Simulation summary

formula & case & theory & remark & result \\
\hline
amorphous Al2O3 with 7.2 OH/nm² & reaction HfCp2Me2 → Hf(C5H5)2Me* + Me* (HfCp2Me2 = bis(cyclopentadienyl)dimethylhafnium), surface cell area 1.11 nm², p = 10 Pa & transition-state theory on optB88-vdW//r2SCAN+rVV10 & r2SCAN+rVV10 missed its lab check on sticking probabilities; includes a surface proton's move; one patch of a glass that a learned potential made; other bonds change too; the product can fall back, so it assumes a further step that takes 1 s; the slab has a lower form; with estimated vibrations & log10 of the net rate per site in s⁻¹, ignoring competing reactions (150 °C) -5.7; log10 of the net rate per site in s⁻¹, ignoring competing reactions (250 °C) -5.1; log10 of the net rate per site in s⁻¹, ignoring competing reactions (350 °C) -4.8; log10 of the net rate per site in s⁻¹, ignoring competing reactions (450 °C) -5.1 \\
amorphous HfO2 with 6.7 OH/nm² & reaction O-[C3H9Si]* + Hf(NMe2)4 → O-Hf(NMe2)3* + [C3H9Si]NMe2 (Hf(NMe2)4 = tetrakis(dimethylamido)hafnium) at a full inhibitor layer of hexamethyldisilazane (bound by SiMe3(NHSiMe3) + H* → SiC3H9* + SiC3H11N; 2.5 per nm²), less one molecule per cell,, surface cell area 1.19 nm², p = 10 Pa & transition-state theory on r2SCAN+rVV10 & not checked against measurements; from a constrained structure, not a true saddle; one patch of a glass that a learned potential made; other bonds change too; with estimated vibrations & log10 of the net rate per site in s⁻¹, ignoring competing reactions (150 °C) -7.4; log10 of the net rate per site in s⁻¹, ignoring competing reactions (250 °C) -7.4; log10 of the net rate per site in s⁻¹, ignoring competing reactions (350 °C) -7.5 \\
amorphous MoO3 with 4.1 OH per nm² (a model of molybdenum's native oxide) & reaction Hf(NMe2)4 → Hf(NMe2)3* + NMe2* (Hf(NMe2)4 = tetrakis(dimethylamido)hafnium) at a full inhibitor layer of butanethiol (bound by BuSH + OH* → C4H9S* + H2O; 4.1 per nm²), less one molecule per cell,, 1.46 nm² cell, gas at 10 Pa & transition-state theory on optB88-vdW//r2SCAN+rVV10 & not checked against measurements; from a constrained structure, not a true saddle; in the adsorbed product the ligand only bridges to the surface; one patch of a glass that a learned potential made; the product can fall back, so it assumes a further step that takes 1 s; with estimated vibrations & log10 of the net rate per site in s⁻¹, ignoring competing reactions (150 °C) -2.1; log10 of the net rate per site in s⁻¹, ignoring competing reactions (250 °C) -4.6; log10 of the net rate per site in s⁻¹, ignoring competing reactions (350 °C) -6.5 \\
amorphous Ta2O5 with 4.7 OH/nm² & reaction Ru(tmm)(CO)3 → Ru(tmm)(CO)2* + CO (Ru(tmm)(CO)3 = tricarbonyl(trimethylenemethane)ruthenium) at a full inhibitor layer of butanethiol (bound by BuSH + OH* → C4H9S* + H2O; 3.1 per nm²), less one molecule per cell,, surface cell area 1.27 nm², p = 10 Pa & transition-state theory on ωB97M-V//r2SCAN+rVV10 & not checked against measurements; an unconfirmed saddle; one patch of a glass that a learned potential made; the slab has a lower form; with estimated vibrations & log10 of the net rate per site in s⁻¹, ignoring competing reactions (150 °C) -15.8; log10 of the net rate per site in s⁻¹, ignoring competing reactions (250 °C) -12.9; log10 of the net rate per site in s⁻¹, ignoring competing reactions (350 °C) -11.0 \\
amorphous SiO2 with 4.1 OH/nm² & reaction O-H* + Ru(acac)2(CO)2 → O-Ru(acac)(CO)2* + Hacac (Ru(acac)2(CO)2 = bis(acetylacetonato)dicarbonylruthenium) at a full inhibitor layer of (dimethylamino)trimethylsilane (bound by SiMe3(NMe2) + H* → SiC3H9* + C2H7N; 2.8 per nm²), less one molecule per cell,, surface cell area 1.45 nm², p = 10 Pa & transition-state theory on ωB97M-V//r2SCAN+rVV10 & not checked against measurements; crowded by its periodic images; from a constrained structure, not a true saddle; one patch of a glass that a learned potential made; the slab has a lower form; the top may be a constrained point on the way into the layer; with estimated vibrations & log10 of the net rate per site in s⁻¹, ignoring competing reactions (150 °C) -11.1; log10 of the net rate per site in s⁻¹, ignoring competing reactions (250 °C) -9.7; log10 of the net rate per site in s⁻¹, ignoring competing reactions (350 °C) -8.8 \\
clean (110) facet of Mo & reaction MoCp2H2 → MoH(C5H5)2* + H* (MoCp2H2 = bis(cyclopentadienyl)dihydridomolybdenum) at a full inhibitor layer of acetic acid (bound by AcOH → C2H3O* + O* + ½ H2; 3.9 per nm²), less one molecule per cell,, surface cell area 1.54 nm², p = 10 Pa & transition-state theory on r2SCAN+rVV10 & not checked against measurements; a higher saddle may lie on the way; an unconfirmed saddle; assumes that the H is carried off; the inhibitors move aside, over an unknown barrier; with estimated vibrations & log10 of the net rate per site in s⁻¹, ignoring competing reactions (150 °C) 4.1; log10 of the net rate per site in s⁻¹, ignoring competing reactions (250 °C) 4.1; log10 of the net rate per site in s⁻¹, ignoring competing reactions (350 °C) 3.9 \\
clean (110) facet of W & reaction Ru(tmm)(CO)3 → C7H5O3Ru* + H* (by C-H scission; Ru(tmm)(CO)3 = tricarbonyl(trimethylenemethane)ruthenium) at a full inhibitor layer of butanal (bound by butanal → C4H7O* + ½ H2; 4.0 per nm²), surface cell area 1.48 nm², p = 10 Pa & transition-state theory on rev-vdW-DF2//r2SCAN+rVV10 & not checked against measurements; an unconfirmed saddle; assumes that the H is carried off; the inhibitors move aside, over an unknown barrier; with estimated vibrations & log10 of the net rate per site in s⁻¹, ignoring competing reactions (150 °C) -23.9; log10 of the net rate per site in s⁻¹, ignoring competing reactions (250 °C) -20.0; log10 of the net rate per site in s⁻¹, ignoring competing reactions (350 °C) -17.3 \\
β-phase Si3N4(0001) covered by 6.0 OH and 6.0 NH per nm² & reaction OH* + AcOH → OAc* + H2O (AcOH = acetic acid), surface cell area 1.50 nm², p = 10 Pa & transition-state theory on r2SCAN+rVV10 & this method missed its lab check on sticking probabilities; the slab has a lower form & log10 of the net rate per site in s⁻¹, ignoring competing reactions (150 °C) -12.3; log10 of the net rate per site in s⁻¹, ignoring competing reactions (250 °C) -10.1; log10 of the net rate per site in s⁻¹, ignoring competing reactions (350 °C) -8.6; log10 of the net rate per site in s⁻¹, ignoring competing reactions (450 °C) -7.5 \\
TiN(111) slab with F adatoms filling all the positions that would continue the N sublattice & reaction F* + SiMe3(NMe2) → NMe2* + SiMe3F (SiMe3(NMe2) = (dimethylamino)trimethylsilane), surface cell area 0.93 nm², p = 10 Pa & transition-state theory on rev-vdW-DF2//r2SCAN+rVV10 & this method missed its lab check on sticking probabilities; a higher saddle may lie on the way; a structure isn't fully relaxed & log10 of the net rate per site in s⁻¹, ignoring competing reactions (150 °C) -36.8; log10 of the net rate per site in s⁻¹, ignoring competing reactions (250 °C) -30.5; log10 of the net rate per site in s⁻¹, ignoring competing reactions (350 °C) -26.2; log10 of the net rate per site in s⁻¹, ignoring competing reactions (450 °C) -23.1 \\
bare Co(0001) & reaction [C6H17N2Si]* + CoCp2 → C5H5* + [C6H17N2Si]Co(C5H5)* (CoCp2 = bis(cyclopentadienyl)cobalt) at a full inhibitor layer of bis(dimethylamino)dimethylsilane (bound by SiMe2(NMe2)2 → SiC6H17N2* + ½ H2; 0.7 per nm²), 1.47 nm² cell, gas at 10 Pa & transition-state theory on optB88-vdW//r2SCAN+rVV10 & not checked against measurements; the product can fall back, so it assumes a further step that takes 1 s; with estimated vibrations & log10 of the net rate per site in s⁻¹, ignoring competing reactions (150 °C) -5.8; log10 of the net rate per site in s⁻¹, ignoring competing reactions (250 °C) -6.7; log10 of the net rate per site in s⁻¹, ignoring competing reactions (350 °C) -7.7 \\
clean (0001) facet of Ru & reaction [C4H10O3P]* + HfI4 → I* + [C4H10O3P]HfI3* at a full inhibitor layer of butylphosphonic acid (bound by BuPO3H2 → PC4H10O3* + ½ H2; 5.7 per nm²), less one molecule per cell,, surface cell area 1.57 nm², p = 10 Pa & transition-state theory on r2SCAN+rVV10 & not checked against measurements; a chelated product may be lower; from a constrained structure, not a true saddle; includes a rearrangement of the surface; the reference layer relaxed to a lower form; the top may be a constrained point on the way into the layer; with estimated vibrations & log10 of the net rate per site in s⁻¹, ignoring competing reactions (150 °C) -12.9; log10 of the net rate per site in s⁻¹, ignoring competing reactions (250 °C) -10.6; log10 of the net rate per site in s⁻¹, ignoring competing reactions (350 °C) -9.0 \\
clean (111) facet of Pt & reaction HfCl4 → HfCl3* + Cl* at a full inhibitor layer of acetylacetone (enol) (bound by Hacac → C5H7O2* + ½ H2; 2.4 per nm²), surface cell area 1.67 nm², p = 10 Pa & transition-state theory on r2SCAN+rVV10 & not checked against measurements; the product can fall back, so it assumes a further step that takes 1 s; with estimated vibrations & log10 of the net rate per site in s⁻¹, ignoring competing reactions (150 °C) -6.7; log10 of the net rate per site in s⁻¹, ignoring competing reactions (250 °C) -7.3; log10 of the net rate per site in s⁻¹, ignoring competing reactions (350 °C) -8.1 \\
amorphous WO3 surface bearing 4.1 OH groups per square nanometer, a model of the native oxide on W metal & reaction MoF6 → MoF5* + F*, surface cell area 1.46 nm², p = 10 Pa & transition-state theory on ωB97M-V//r2SCAN+rVV10 & r2SCAN+rVV10 missed its lab check on sticking probabilities; from a constrained structure, not a true saddle; one patch of a glass that a learned potential made; the product can fall back, so it assumes a further step that takes 1 s; with estimated vibrations & log10 of the net rate per site in s⁻¹, ignoring competing reactions (150 °C) -1.6; log10 of the net rate per site in s⁻¹, ignoring competing reactions (250 °C) -3.7; log10 of the net rate per site in s⁻¹, ignoring competing reactions (350 °C) -5.2; log10 of the net rate per site in s⁻¹, ignoring competing reactions (450 °C) -6.2 \\
clean (111) facet of Cu & reaction [C2H5O]* + HfCp(NMe2)3 → NMe2* + [C2H5O]Hf(C5H5)(NMe2)2 (HfCp(NMe2)3 = (cyclopentadienyl)tris(dimethylamido)hafnium) at a full inhibitor layer of ethanol (bound by EtOH → C2H5O* + ½ H2; 4.7 per nm²), surface cell area 1.48 nm², p = 10 Pa & transition-state theory on optB88-vdW//r2SCAN+rVV10 & not checked against measurements; an unconfirmed saddle; the separated products may be too high; with estimated vibrations & log10 of the net rate per site in s⁻¹, ignoring competing reactions (150 °C) -6.0; log10 of the net rate per site in s⁻¹, ignoring competing reactions (250 °C) -5.4; log10 of the net rate per site in s⁻¹, ignoring competing reactions (350 °C) -4.9 \\
Cu2O(100) with 5.6 bridging OH per nm² (a model of copper's native oxide) & reaction Ru(tmm)(CO)3 → Ru(tmm)(CO)2* + CO (Ru(tmm)(CO)3 = tricarbonyl(trimethylenemethane)ruthenium) at a full inhibitor layer of acetylacetone (enol) (bound by Hacac + OH* → C5H7O2* + H2O; 2.8 per nm²), 1.43 nm² cell, gas at 10 Pa & transition-state theory on optB88-vdW//r2SCAN+rVV10 & not checked against measurements; a higher saddle may lie on the way; from a constrained structure, not a true saddle; the constraint may raise the top; with estimated vibrations & log10 of the net rate per site in s⁻¹, ignoring competing reactions (150 °C) -33.4; log10 of the net rate per site in s⁻¹, ignoring competing reactions (250 °C) -27.2; log10 of the net rate per site in s⁻¹, ignoring competing reactions (350 °C) -23.0 \\
hydroxylated monoclinic ZrO2(-111), with 4.5 bridging OH per nm² & reaction [C5H7O2]* + MoO2Cl2 → Cl* + [C5H7O2]MoO2Cl* at a full inhibitor layer of acetylacetone (enol) (bound by Hacac + OH* → C5H7O2* + H2O; 3.0 per nm²), less one molecule per cell,, 1.33 nm² cell, gas at 10 Pa & transition-state theory on ωB97M-V//r2SCAN+rVV10 & not checked against measurements; the product can fall back, so it assumes a further step that takes 1 s; the reference layer relaxed to a lower form; with estimated vibrations & log10 of the net rate per site in s⁻¹, ignoring competing reactions (250 °C) -6.6; log10 of the net rate per site in s⁻¹, ignoring competing reactions (400 °C) -8.3; log10 of the net rate per site in s⁻¹, ignoring competing reactions (550 °C) -9.5 \\
native cobalt oxide, modelled as wurtzite CoO(0001) with 5.7 bridging OH/nm² & reaction C2H3O2* + H2 → AcOH + H* at a full inhibitor layer of acetic acid (bound by AcOH + OH* → C2H3O2* + H2O; 5.7 per nm²), surface cell area 1.40 nm², p = 10 Pa & transition-state theory on optB88-vdW//r2SCAN+rVV10 & r2SCAN+rVV10 missed its lab check on layers' densities and losses; a higher saddle may lie on the way; the saddle may be that of another motion; the top comes before the co-reactant splits; this method nearly closes the oxide's gap & log10 of the net rate per site in s⁻¹, ignoring competing reactions (150 °C) -13.7; log10 of the net rate per site in s⁻¹, ignoring competing reactions (250 °C) -9.6; log10 of the net rate per site in s⁻¹, ignoring competing reactions (350 °C) -6.8; log10 of the net rate per site in s⁻¹, ignoring competing reactions (450 °C) -4.9 \\
disordered RuO2 layer on Ru(0001), with 3.8 OH per nm² (a model of ruthenium's native oxide) & reaction Ru(tmm)(CO)3 → Ru(tmm)(CO)2* + CO (Ru(tmm)(CO)3 = tricarbonyl(trimethylenemethane)ruthenium) at a full inhibitor layer of acetic acid (bound by AcOH + OH* → C2H3O2* + H2O; 3.8 per nm²), 1.57 nm² cell, gas at 10 Pa & transition-state theory on rev-vdW-DF2//r2SCAN+rVV10 & not checked against measurements; from a constrained structure, not a true saddle; its electronic state is in doubt; one patch of a glass that a learned potential made; the true top may be higher; with estimated vibrations & log10 of the net rate per site in s⁻¹, ignoring competing reactions (150 °C) -15.2; log10 of the net rate per site in s⁻¹, ignoring competing reactions (250 °C) -12.5; log10 of the net rate per site in s⁻¹, ignoring competing reactions (350 °C) -10.7 \\